Simulation summary

Task: estimate the LAK on r²SCAN geometries result for a Zn atom (bonded to 4 O; 3.89 Å from the defect) at an O vacancy holding two H (charge 0; as two H on metals; the missing O was bonded to 2 Ga and 1 Zn; nearest metals Ga at 1.8 Å, Zn at 2.0 Å, Ga at 2.8 Å, Zn at 3.2 Å and Zn at 3.3 Å) in amorphous ternary oxide containing gallium and zinc in a mole ratio of 1 to 5 (remark: such values missed their lab check; a learned potential made the glass; includes a lasting rearrangement of the glass).
Answer: C_Q (e²qQ/h) of ⁶⁷Zn 24.0 MHz

Task: estimate the HSE06 on r²SCAN geometries result for a Zn atom (bonded to 4 O at 1.97 to 2.04 Å) in amorphous In-Ga-Zn oxide (In:Ga:Zn = 3:2:1) (defect-free, quenched sample 8) (remark: such values missed their lab check; a learned potential made the glass).
Answer: C_Q (e²qQ/h) of ⁶⁷Zn -20.1 MHz

Task: estimate the LAK on r²SCAN geometries result for a Zn atom (neighbours O at 1.83, 1.83 and 2.00 Å; nearest metal Zn at 2.98 Å; 2.14 Å from the defect) at an O vacancy (charge +2; the missing O was bonded to 1 In and 3 Zn; nearest metals Zn at 2.1 Å, Zn at 2.3 Å, In at 2.6 Å, Zn at 2.9 Å and Zn at 2.9 Å) in amorphous ternary oxide containing indium and zinc in a mole ratio of 1 to 2 (remark: such values missed their lab check; a learned potential made the glass).
Answer: C_Q (e²qQ/h) of ⁶⁷Zn 51.5 MHz and electric-field-gradient (EFG) asymmetry η 0.72

Task: estimate the LAK on r²SCAN geometries result for a Zn atom (bonded to 4 O; 3.70 Å from the defect) at an O vacancy holding one H (charge -1; as H on metal; the missing O was bonded to 2 In, 1 Ga and 1 Zn; nearest metals In at 1.7 Å, Ga at 1.8 Å, Zn at 2.3 Å, In at 2.5 Å and Zn at 3.8 Å) in In-Ga-Zn oxide (amorphous, 4:1:1 metal atomic ratio) (remark: such values missed their lab check; a learned potential made the glass; metals trap two of the electrons, and in HSE06 such forms are almost never as stable as charge +1).
Answer: C_Q (e²qQ/h) of ⁶⁷Zn 20.2 MHz

Task: estimate the r²SCAN result for a Zn atom (bonded to 4 O at 1.96 to 2.07 Å) in In-Ga-Zn oxide (amorphous, 1:1:4 metal atomic ratio) (defect-free, melt-quenched sample 6) (remark: such values missed their lab check; a learned potential made the glass).
Answer: C_Q (e²qQ/h) of ⁶⁷Zn 13.3 MHz and electric-field-gradient (EFG) asymmetry η 0.24

Q: What does r²SCAN give for a Zn atom (bonded to 3 O at 1.89 to 1.92 Å) in amorphous ternary oxide containing indium and zinc in a mole ratio of 1 to 5 (defect-free, melt-quenched sample 3) (remark: such values missed their lab check; a learned potential made the glass)?
A: The C_Q (e²qQ/h) of ⁶⁷Zn is 53.2 MHz and the electric-field-gradient (EFG) asymmetry η is 0.07.

Task: estimate the HSE06 on r²SCAN geometries result for a Zn atom (bonded to 5 O; 3.93 Å from the defect) at an O vacancy (charge +2; the missing O was bonded to 3 Zn; nearest metals Zn at 1.8 Å, Zn at 1.9 Å, Ga at 3.0 Å, Ga at 3.1 Å and Ga at 3.2 Å) in amorphous ternary oxide containing gallium and zinc in a mole ratio of 1 to 2 (remark: such values missed their lab check; a learned potential made the glass; includes a lasting rearrangement of the glass; the sign means little, as η is near 1).
Answer: C_Q (e²qQ/h) of ⁶⁷Zn 12.8 MHz

Task: estimate the r²SCAN result for a Zn atom (neighbours O at 1.93, 1.94 and 2.18 Å; H at 1.61 Å; nearest metal Ga at 2.93 Å; 1.61 Å from the defect) at two interstitial H from a split H2 (charge 0; as one H on metal and a hydroxyl; the metals nearest to either H are Zn at 1.6 Å, Zn at 2.5 Å, In at 2.6 Å, In at 2.6 Å and In at 2.8 Å) in In-Ga-Zn oxide (amorphous, 1:1:2 metal atomic ratio) (remark: such values missed their lab check; a learned potential made the glass).
Answer: C_Q (e²qQ/h) of ⁶⁷Zn 28.9 MHz and electric-field-gradient (EFG) asymmetry η 0.24

Q: What does LAK on r²SCAN geometries give for a Zn atom (bonded to 4 O; 3.23 Å from the defect) at interstitial H (charge +1; as a hydroxyl; nearest metals In at 2.6 Å, Zn at 2.7 Å, In at 2.8 Å, Zn at 2.9 Å and In at 3.0 Å) in In-Ga-Zn oxide (amorphous, 1:2:1 metal atomic ratio) (remark: such values missed their lab check; a learned potential made the glass)?
A: The C_Q (e²qQ/h) of ⁶⁷Zn is 32.6 MHz.

Q: What does HSE06 on r²SCAN geometries give for a Zn atom (bonded to 4 O; 3.65 Å from the defect) at interstitial H (charge -1; as H on metal; nearest metals Zn at 1.7 Å, Ga at 1.8 Å, In at 2.6 Å, Ga at 3.0 Å and Zn at 3.0 Å) in In-Ga-Zn oxide (amorphous, 2:1:3 metal atomic ratio) (remark: such values missed their lab check; a learned potential made the glass; usually not the lowest form at this charge)?
A: The C_Q (e²qQ/h) of ⁶⁷Zn is 12.4 MHz.

Task: estimate the HSE06 on r²SCAN geometries result for a Zn atom (bonded to 3 O and 1 H; to 4 O without the defect; 1.58 Å from the defect) at an O vacancy holding one H (charge -1; as H on metal; the missing O was bonded to 4 Zn; nearest metals Zn at 1.6 Å, Zn at 1.8 Å, Zn at 1.8 Å, Zn at 2.3 Å and Zn at 3.1 Å) in In-Ga-Zn oxide (amorphous, 1:3:6 metal atomic ratio) (remark: such values missed their lab check; a learned potential made the glass; metals trap two of the electrons, and in HSE06 such forms are almost never as stable as charge +1; the sign means little, as η is near 1).
Answer: C_Q (e²qQ/h) of ⁶⁷Zn -9.9 MHz

Q: What does LAK on r²SCAN geometries give for a Zn atom (bonded to 4 O; to 5 O without the defect; 2.23 Å from the defect) at an O vacancy holding one H (charge -1; as H on metal; the missing O was bonded to 2 Ga and 2 Zn; nearest metals Zn at 1.6 Å, Ga at 1.8 Å, Ga at 2.1 Å, Zn at 2.2 Å and Ga at 3.2 Å) in amorphous ternary oxide containing gallium and zinc in a mole ratio of 5 to 1 (remark: such values missed their lab check; a learned potential made the glass; metals trap two of the electrons)?
A: The C_Q (e²qQ/h) of ⁶⁷Zn is -20.3 MHz.

Q: What does r²SCAN give for a Zn atom (bonded to 5 O; 3.93 Å from the defect) at an O vacancy (charge 0; the missing O was bonded to 2 In and 2 Zn; nearest metals In at 1.6 Å, In at 1.8 Å, Zn at 2.3 Å, Zn at 2.5 Å and Zn at 3.2 Å) in In-Ga-Zn oxide (amorphous, 3:1:1 metal atomic ratio) (remark: such values missed their lab check; a learned potential made the glass; includes a lasting rearrangement of the glass)?
A: The C_Q (e²qQ/h) of ⁶⁷Zn is -15.9 MHz and the electric-field-gradient (EFG) asymmetry η is 0.78.

Q: What does HSE06 on r²SCAN geometries give for a Zn atom (bonded to 4 O; 3.93 Å from the defect) at an O vacancy holding one H (charge +1; as H on metal; the missing O was bonded to 2 Ga and 1 Zn; nearest metals Zn at 1.9 Å, Ga at 2.0 Å, Ga at 2.5 Å, Ga at 3.1 Å and Ga at 3.2 Å) in amorphous ternary oxide containing gallium and zinc in a mole ratio of 2 to 1 (remark: such values missed their lab check; a learned potential made the glass)?
A: The C_Q (e²qQ/h) of ⁶⁷Zn is -27.8 MHz.

Task: estimate the r²SCAN result for a Zn atom (bonded to 6 O; 3.81 Å from the defect) at an O vacancy (charge 0; the missing O was bonded to 2 Ga and 2 Zn; nearest metals Ga at 1.2 Å, Ga at 1.6 Å, Zn at 2.4 Å, Zn at 2.4 Å and Zn at 3.4 Å) in amorphous Ga-Zn oxide (Ga:Zn = 1:1) (remark: such values missed their lab check; a learned potential made the glass).
Answer: C_Q (e²qQ/h) of ⁶⁷Zn 15.3 MHz and electric-field-gradient (EFG) asymmetry η 0.20

Task: estimate the LAK on r²SCAN geometries result for a Zn atom (bonded to 4 O; 3.90 Å from the defect) (the lower in coupling of 2 such) at an O vacancy with one H 3.5 Å away (charge -1; as H on metal; the missing O was bonded to 1 In and 3 Zn; the metals nearest to the vacant site are Zn at 1.5 Å, Zn at 2.0 Å, Zn at 2.1 Å, In at 2.1 Å and In at 3.5 Å) in amorphous ternary oxide containing indium and zinc in a mole ratio of 1 to 3 (remark: such values missed their lab check; a learned potential made the glass; it may ionize in a larger cell; metals trap two of the electrons, and in HSE06 such forms are almost never as stable as charge +1; the sign means little, as η is near 1).
Answer: C_Q (e²qQ/h) of ⁶⁷Zn -19.3 MHz

Task: estimate the r²SCAN result for a Zn atom (bonded to 4 O at 1.89 to 2.05 Å) in amorphous ternary oxide containing indium and zinc in a mole ratio of 1 to 1 (defect-free, melt-quenched sample 5) (remark: such values missed their lab check; a learned potential made the glass; the sign means little, as η is near 1).
Answer: C_Q (e²qQ/h) of ⁶⁷Zn -20.6 MHz and electric-field-gradient (EFG) asymmetry η 0.92

Q: What does r²SCAN give for a Zn atom (bonded to 4 O; to 5 O without the defect; 2.46 Å from the defect) at interstitial H (charge -1; as H on metal; nearest metals In at 1.8 Å, Zn at 2.2 Å, Zn at 2.5 Å, In at 2.7 Å and In at 3.0 Å) in amorphous ternary oxide containing indium and zinc in a mole ratio of 2 to 1 (remark: such values missed their lab check; a learned potential made the glass; usually not the lowest form at this charge; includes a lasting rearrangement of the glass)?
A: The C_Q (e²qQ/h) of ⁶⁷Zn is 23.6 MHz and the electric-field-gradient (EFG) asymmetry η is 0.70.

Q: What does HSE06 on r²SCAN geometries give for a Zn atom (bonded to 5 O; to 4 O without the defect; 3.82 Å from the defect) at an O vacancy (charge 0; the missing O was bonded to 3 Ga; nearest metals Ga at 1.6 Å, Ga at 2.5 Å, Zn at 2.6 Å, Ga at 2.6 Å and Ga at 3.3 Å) in amorphous In-Ga-Zn oxide (In:Ga:Zn = 1:3:2) (remark: such values missed their lab check; a learned potential made the glass; the sign means little, as η is near 1)?
A: The C_Q (e²qQ/h) of ⁶⁷Zn is -16.6 MHz.

Q: What does LAK on r²SCAN geometries give for a Zn atom (bonded to 4 O; 3.74 Å from the defect) at an O vacancy (charge 0; the missing O was bonded to 3 In; nearest metals In at 1.6 Å, In at 1.9 Å, In at 2.1 Å, In at 3.6 Å and In at 3.6 Å) in amorphous In-Zn oxide (In:Zn = 5:1) (remark: such values missed their lab check; a learned potential made the glass)?
A: The C_Q (e²qQ/h) of ⁶⁷Zn is -25.4 MHz.

Task: estimate the LAK on r²SCAN geometries result for a Zn atom (bonded to 5 O and 1 H; to 5 O without the defect; 1.86 Å from the defect) at interstitial H (charge -1; as H on metal; nearest metals Zn at 1.6 Å, Zn at 1.9 Å, In at 2.0 Å, Zn at 2.2 Å and In at 3.4 Å) in In-Ga-Zn oxide (amorphous, 5:1:6 metal atomic ratio) (remark: such values missed their lab check; a learned potential made the glass; usually not the lowest form at this charge).
Answer: C_Q (e²qQ/h) of ⁶⁷Zn 13.4 MHz

Task: estimate the HSE06 on r²SCAN geometries result for a Zn atom (bonded to 5 O; 3.99 Å from the defect) at an O vacancy (charge +2; the missing O was bonded to 2 Ga and 2 Zn; nearest metals Ga at 2.1 Å, Zn at 2.2 Å, Zn at 2.3 Å, Ga at 2.4 Å and In at 3.4 Å) in amorphous InGaZnO4 (cooled at 3 K/ps) (remark: such values missed their lab check; a learned potential made the glass).
Answer: C_Q (e²qQ/h) of ⁶⁷Zn -22.6 MHz